Calculated properties

| crystal | space group | case | functional | remark | result |
|---|---|---|---|---|---|
| BaCaAl4O8 | P-31m | electrons | HSE06+SOC | - | Seebeck coefficient at 600 K (doping 1e+18 per cm³) -465 μV/K; Seebeck coefficient at 600 K (doping 1e+19 per cm³) -270 μV/K; Seebeck coefficient at 600 K (doping 1e+20 per cm³) -103 μV/K |
| Al2SiS | I-42d | holes | HSE06+SOC | - | Seebeck coefficient at 600 K (doping 1e+18 per cm³) 746 μV/K; Seebeck coefficient at 600 K (doping 1e+19 per cm³) 548 μV/K; Seebeck coefficient at 600 K (doping 1e+20 per cm³) 354 μV/K; Seebeck coefficient at 600 K (doping 1e+21 per cm³) 185 μV/K |
| ZrGe2F8 | C2/m | electrons | r2SCAN+SOC | - | Seebeck coefficient at 600 K (doping 1e+18 per cm³) -775 μV/K; Seebeck coefficient at 600 K (doping 1e+19 per cm³) -577 μV/K; Seebeck coefficient at 600 K (doping 1e+20 per cm³) -378 μV/K; Seebeck coefficient at 600 K (doping 1e+21 per cm³) -181 μV/K |
| bismuth silicon oxide | I23 | holes | r2SCAN+SOC | - | Seebeck coefficient at 600 K (doping 1e+18 per cm³) 724 μV/K; Seebeck coefficient at 600 K (doping 1e+19 per cm³) 526 μV/K; Seebeck coefficient at 600 K (doping 1e+20 per cm³) 329 μV/K; Seebeck coefficient at 600 K (doping 1e+21 per cm³) 145 μV/K |
| magnesium silver antimonide | F-43m | electrons | HSE06+SOC | - | Seebeck coefficient at 600 K (doping 1e+18 per cm³) -1 μV/K; Seebeck coefficient at 600 K (doping 1e+19 per cm³) -1 μV/K; Seebeck coefficient at 600 K (doping 1e+20 per cm³) -3 μV/K; Seebeck coefficient at 600 K (doping 1e+21 per cm³) -14 μV/K |
| Zn2VO3(PO4) | Cm | holes | HSE06+SOC | - | Seebeck coefficient at 600 K (doping 1e+18 per cm³) 676 μV/K; Seebeck coefficient at 600 K (doping 1e+19 per cm³) 478 μV/K; Seebeck coefficient at 600 K (doping 1e+20 per cm³) 283 μV/K; Seebeck coefficient at 600 K (doping 1e+21 per cm³) 118 μV/K |
| Na14Cd2O9 | P-3 | electrons | HSE06+SOC | - | Seebeck coefficient at 600 K (doping 1e+18 per cm³) -456 μV/K; Seebeck coefficient at 600 K (doping 1e+19 per cm³) -262 μV/K; Seebeck coefficient at 600 K (doping 1e+20 per cm³) -100 μV/K |
| BaAuP | P6_3/mmc | holes | r2SCAN+SOC | The undoped crystal's own electrons and holes change the coefficient by 10 μV/K or more up to 10²⁰ per cm³ at 300 K, up to 10²⁰ at 600 K and up to 10²⁰ at 900 K, and the second set's often at heavier doping and lower temperature too. Those values, of which some even have their sign reversed, hang on the overlap, and on giving electrons and holes the same relaxation time. r2SCAN can close a real gap | Seebeck coefficient at 600 K (doping 1e+18 per cm³) -35 μV/K; Seebeck coefficient at 600 K (doping 1e+19 per cm³) -33 μV/K; Seebeck coefficient at 600 K (doping 1e+20 per cm³) -14 μV/K; Seebeck coefficient at 600 K (doping 1e+21 per cm³) 49 μV/K |
| Sr2CdUO6 | P2_1/c | holes | HSE06+SOC | - | Seebeck coefficient at 600 K (doping 1e+18 per cm³) 755 μV/K; Seebeck coefficient at 600 K (doping 1e+19 per cm³) 557 μV/K; Seebeck coefficient at 600 K (doping 1e+20 per cm³) 360 μV/K; Seebeck coefficient at 600 K (doping 1e+21 per cm³) 172 μV/K |
| Ag2CuAsSe4 | I-4 | electrons | r2SCAN+SOC | The undoped crystal's own electrons and holes change the coefficient by 10 μV/K or more up to 10¹⁹ per cm³ at 300 K, up to 10²⁰ at 600 K and up to 10²⁰ at 900 K, and the second set's often at heavier doping and lower temperature too. Those values hang on the gap, and on giving electrons and holes the same relaxation time. r2SCAN can close a real gap. HSE06 gives these bands a gap of 0.41 eV | Seebeck coefficient at 600 K (doping 1e+18 per cm³) -28 μV/K; Seebeck coefficient at 600 K (doping 1e+19 per cm³) -61 μV/K; Seebeck coefficient at 600 K (doping 1e+20 per cm³) -136 μV/K; Seebeck coefficient at 600 K (doping 1e+21 per cm³) -65 μV/K |
| Mg2SiO4 | Cmc21 | holes | HSE06+SOC | - | Seebeck coefficient at 600 K (doping 1e+18 per cm³) 794 μV/K; Seebeck coefficient at 600 K (doping 1e+19 per cm³) 596 μV/K; Seebeck coefficient at 600 K (doping 1e+20 per cm³) 398 μV/K; Seebeck coefficient at 600 K (doping 1e+21 per cm³) 204 μV/K |
| quartz-type germanium(IV) oxide | - | holes | HSE06+SOC | The holes are so heavy that they may hop rather than move in bands, which the calculation assumes | Seebeck coefficient at 600 K (doping 1e+18 per cm³) 881 μV/K; Seebeck coefficient at 600 K (doping 1e+19 per cm³) 683 μV/K; Seebeck coefficient at 600 K (doping 1e+20 per cm³) 485 μV/K; Seebeck coefficient at 600 K (doping 1e+21 per cm³) 286 μV/K |